Simulation summary

When a substitutional Be impurity at the La site in hexagonal La$_{2}$O$_{3}$ is calculated with HSE06 hybrid DFT, the distance from the Be atom to its nearest neighbour, O (charge -1) is 1.59 Å and the displacement of the Be atom from the lattice site (charge -1) is 1.18 Å.